Computed values

Mn₂CaI₆ [C2/m, no. 12] was studied in HSE06, where its net μ_spin per cell equals 30 Bohr magnetons and its highest spin magnetic moment among all atomic sites equals 4.707 Bohr magnetons. Within r2SCAN, a neutral P-on-As antisite (P_As) in NiZr₂AsP [P6₃/mmc, no. 194] (30-atom host supercell) is found to have an average outward relaxation of the first-neighbor shell around the defect of -0.071 Å and a largest host-atom relaxation distance of 0.071 Å. Within r2SCAN, a Cd-on-Cu substitution (Cd_Cu) in CuLa₂LiO₂S₂ [P4̄m2, no. 115] (site fraction 1/4) is found to have a unit cell dimension a of 4.029 Å, a cell parameter along the c axis of 8.710 Å, an average distance from the dopant site to its 4 nearest neighbors of 2.664 Å and a relative variation of the volume per atom of 3.499 %. An O-on-H substitution (O_H) (1-fold site) in Rh₃Ca₄H₁₂ [Im3̄m, no. 229] (site fraction 1/24) was studied in PBEsol+DMFT, where its largest paramagnetic-state d-shell local moment at long times equals 0.079 Bohr magnetons and its instantaneous d-shell moment (maximum over sites) equals 1.072 Bohr magnetons.